Q: What does DFT (r2SCAN) give for Hf3AgCu2 (P4/mmm, no. 123)?
A: The density of states N(E) averaged over approximately E_F ± 0.2 eV is 1.261 states/eV per atom, the direction-averaged Drude plasma frequency is 3.580 eV, the ħω_p,ab is 3.998 eV, the ω_p ∥ c is 2.546 eV, the ρ_0λ averaged over transport directions is 11.41 10⁻¹⁶ Ω m² and the (ρλ)_ab is 9.127 10⁻¹⁶ Ω m².

Q: What does r2SCAN+rVV10 give for MnSeF (P3m1, no. 156) (under +0.75% shear between [11-20] and [1-100])?
A: The density of states N(E) averaged over approximately E_F ± 0.2 eV is 0.324 states/eV per atom, the mean Fermi speed is 3.210 10⁵ m/s, the spin polarization P close to the Fermi level is 99.99 %, the maximum spin magnetic moment on a single atom is 3.985 Bohr magnetons, the energy relative to the unstrained structure is 0.062 meV/atom and the tangential stress is 0.165 GPa.

Q: What does r2SCAN+rVV10 give for TiZrB2 (Amm2) (on the lattice of TiTaB2)?
A: The density of states N(E) averaged over approximately E_F ± 0.2 eV is 0.613 states/eV per atom, the mean Fermi speed is 3.545 10⁵ m/s, the direction-averaged Drude plasma frequency is 4.975 eV and the ρ_0λ averaged over transport directions is 9.014 10⁻¹⁶ Ω m².

Q: What does r2SCAN+rVV10+SOC give for TiReSeTe3 (P3m1)?
A: The density of states N(E) averaged over approximately E_F ± 0.2 eV is 0.493 states/eV per atom and the magnitude of the largest atomic orbital magnetic moment is 0.092 Bohr magnetons.

Task: estimate the DFT (PBEsol) result for SnGe (P-6m2, no. 187) (-1% uniaxial deformation along [0001]).
Answer: density of states N(E) averaged over approximately E_F ± 0.2 eV 0.049 states/eV per atom, energy relative to the unstrained structure 1.120 meV/atom and uniaxial normal stress (compression negative) -1.146 GPa

Task: estimate the DFT (r2SCAN) result for LaYBi2 (R-3m, no. 166) (under biaxial strain of -0.5% in the (10-10) plane).
Answer: density of states N(E) averaged over approximately E_F ± 0.2 eV 0.106 states/eV per atom, energy relative to the unstrained structure 0.518 meV/atom and avg. in-plane stress (+ = tension) -0.484 GPa

Q: What does N12 give for LaZrBi (P4/nmm, no. 129)?
A: The density of states N(E) averaged over approximately E_F ± 0.2 eV is 1.103 states/eV per atom.

Q: What does hybrid DFT (HSE06) give for CoNi4 (Immm)?
A: The density of states N(E) averaged over approximately E_F ± 0.2 eV is 0.313 states/eV per atom, the spin polarization P close to the Fermi level is -23.98 % and the maximum spin magnetic moment on a single atom is 2.234 Bohr magnetons.